Calculated properties

## Be6CdHgSe8 (beryllium cadmium mercury selenide) (F-43m), on the lattice of Be6CdHgS8
hybrid DFT (HSE06) results
mean NN distance: 2.193 Å
mean radius of the first coordination shell around the selenium site: 2.197 Å

## intermetallic LiNi2Al (P4/mmm), on the lattice of MgNi2Al
DFT (r2SCAN) results
mean NN distance: 2.512 Å
Li-site bond length averaged over the 14 nearest neighbours: 2.769 Å

## MgZnO2 (magnesium zinc oxide) (I41/amd), on the lattice of CdZnO2
DFT (r2SCAN) results
mean NN distance: 2.200 Å
Mg-site bond length averaged over the 6 nearest neighbours: 2.257 Å

## Cu6BiSbSe8 (Amm2), +3.6% biaxial strain in the (001) plane, other dimensions held
DFT (r2SCAN) results
mean NN distance: 2.479 Å
shortest Sb–neighbor distance in the first coordination shell: 2.680 Å
longest Sb bond length in the first coordination shell: 2.757 Å

## sinoite (disilicon dinitride oxide), +2.4% shear strain between [100] and [001]
hybrid DFT (HSE06) results
mean NN distance: 1.661 Å
shortest O–neighbor distance in the first coordination shell: 1.622 Å
longest O bond length in the first coordination shell: 1.623 Å

## Cr3GaC2 (chromium gallium carbide) (P63/mmc), +1% uniaxial strain along [11-20], other dimensions held
DFT-PBEsol results
mean NN distance: 2.060 Å
shortest C–neighbor distance in the first coordination shell: 1.916 Å
longest C bond length in the first coordination shell: 2.050 Å

## AgHfSiAs (P4/nmm), on the lattice of HfCuSiAs
DFT-PBEsol results
mean NN distance: 2.611 Å
Ag-site bond length averaged over the 8 nearest neighbours: 2.630 Å

## ZnBiPTe (R-3m), +1% biaxial strain in the (0001) plane, other dimensions held
HSE06+D3 results
mean NN distance: 2.747 Å
shortest Bi–neighbor distance in the first coordination shell: 2.994 Å
longest Bi bond length in the first coordination shell: 3.081 Å

## beta-NaFeO2-type zinc germanium nitride, +2% uniaxial strain along [001], other dimensions held
DFT (r2SCAN) results
mean NN distance: 1.910 Å
shortest Ge–neighbor distance in the first coordination shell: 1.864 Å
longest Ge bond length in the first coordination shell: 1.885 Å

## PbSr4O5 (lead strontium oxide) (C2/m), on the lattice of BaSr4O5
DFT (r2SCAN) results
mean NN distance: 2.605 Å
Pb-site bond length averaged over the 6 nearest neighbours: 2.673 Å

## TiSn3O8 (titanium tin oxide) (Immm), +2% biaxial strain in the (001) plane, other dimensions held
hybrid DFT (HSE06) results
mean NN distance: 2.030 Å
shortest Ti–neighbor distance in the first coordination shell: 1.980 Å
longest Ti bond length in the first coordination shell: 2.047 Å

## MoLiPO (Pmma), on the lattice of LiMnPO
DFT (r2SCAN) results
mean NN distance: 2.015 Å
Mo-site bond length averaged over the 2 nearest neighbours: 1.995 Å

## Pb5Si4C (Imm2), on the lattice of Sn5Si4C
DFT (r2SCAN) results
mean NN distance: 2.475 Å
Pb-site bond length averaged over the 4 nearest neighbours: 2.827 Å

## LuCuO3 (Pbcm), +0.75% shear strain between [010] and [001]
DFT (r2SCAN) results
mean NN distance: 1.907 Å
shortest Lu–neighbor distance in the first coordination shell: 2.250 Å
longest Lu bond length in the first coordination shell: 2.456 Å

## W2Fe3As (tungsten iron arsenide) (P63/mmc), on the lattice of W2Fe3P
DFT-PBEsol results
mean NN distance: 2.398 Å
As-site bond length averaged over the 6 nearest neighbours: 2.306 Å

## C2H8ClN5O (P-1), -4.5% uniaxial strain along [001], other dimensions held
r²SCAN+D3(BJ) results
mean NN distance: 1.137 Å
shortest N–neighbor distance in the first coordination shell: 1.015 Å
longest N bond length in the first coordination shell: 1.386 Å

## SrZnSn2 (Cmcm), on the lattice of SrAuSn2
DFT (r2SCAN) results
mean NN distance: 2.917 Å
Zn-site bond length averaged over the 5 nearest neighbours: 2.780 Å

## zeta phase Zn13Fe, +2.4% biaxial strain in the (001) plane, other dimensions held
DFT (r2SCAN) results
mean NN distance: 2.560 Å
shortest Zn–neighbor distance in the first coordination shell: 2.501 Å
longest Zn bond length in the first coordination shell: 3.146 Å

## alpha-tantalum hemicarbide (P-3m1), -4.5% biaxial strain in the (10-10) plane, other dimensions held
DFT (r2SCAN) results
mean NN distance: 2.122 Å
shortest C–neighbor distance in the first coordination shell: 2.122 Å
longest C bond length in the first coordination shell: 2.172 Å

## intermetallic CoIr2In3 (P-3m1), on the lattice of CoNi2In3
DFT-PBEsol results
mean NN distance: 2.653 Å
Ir-site bond length averaged over the 14 nearest neighbours: 2.861 Å

## scheelite-type barium tungstate, -2.25% biaxial strain in the (001) plane, other dimensions held
DFT (r2SCAN) results
mean NN distance: 1.943 Å
shortest W–neighbor distance in the first coordination shell: 1.789 Å
longest W bond length in the first coordination shell: 1.789 Å

## trisodium phosphate (Na3PO4) (I-42m), on the lattice of Ag3PO4
DFT (r2SCAN) results
mean NN distance: 1.849 Å
Na-site bond length averaged over the 4 nearest neighbours: 2.341 Å

## intermetallic Mn4Fe3Pt (Fmmm), on the lattice of Mn4Fe3Ni
DFT-PBEsol results
mean NN distance: 2.397 Å
Pt-site bond length averaged over the 8 nearest neighbours: 2.410 Å

## intermetallic Cu4Ag2Al9 (C2/m), +1.5% uniaxial strain along [010], other dimensions held
DFT (r2SCAN) results
mean NN distance: 2.631 Å
shortest Cu–neighbor distance in the first coordination shell: 2.584 Å
longest Cu bond length in the first coordination shell: 2.959 Å

## Sc3Sb2Te (P-3m1), on the lattice of Y3Sb2Te
DFT (r2SCAN) results
mean NN distance: 3.052 Å
Sc-site bond length averaged over the 6 nearest neighbours: 3.103 Å

## Zr2Ti2B3 (C2/m), on the lattice of Zr2Ti2C3
DFT (r2SCAN) results
mean NN distance: 2.198 Å
B-site bond length averaged over the 6 nearest neighbours: 2.273 Å

## SrPtH4 (strontium platinum hydride) (Immm), +3.38% shear strain between [001] and [100]
hybrid DFT (HSE06) results
mean NN distance: 1.811 Å
shortest Sr–neighbor distance in the first coordination shell: 2.682 Å
longest Sr bond length in the first coordination shell: 2.778 Å

## LaYScGaC (Pmmm), +1.6% biaxial strain in the (001) plane, other dimensions held
DFT (r2SCAN) results
mean NN distance: 2.607 Å
shortest Sc–neighbor distance in the first coordination shell: 2.304 Å
longest Sc bond length in the first coordination shell: 2.305 Å

## Sn2AsTeSe3 (C2), on the lattice of Sn2SbTeSe3
DFT (r2SCAN) results
mean NN distance: 2.731 Å
As-site bond length averaged over the 6 nearest neighbours: 2.896 Å

## Pd5GeP (P4/mmm), on the lattice of Pd5SnP
DFT (r2SCAN) results
mean NN distance: 2.549 Å
Ge-site bond length averaged over the 12 nearest neighbours: 2.835 Å

## CuGdSTe (R-3m), +1% uniaxial strain along [0001], other dimensions held
DFT-PBEsol results
mean NN distance: 2.650 Å
shortest S–neighbor distance in the first coordination shell: 2.662 Å
longest S bond length in the first coordination shell: 2.838 Å

## Ruddlesden–Popper V2Sr3O7, +3.6% uniaxial strain along [100], other dimensions held
DFT (r2SCAN) results
mean NN distance: 2.105 Å
shortest Sr–neighbor distance in the first coordination shell: 2.535 Å
longest Sr bond length in the first coordination shell: 2.778 Å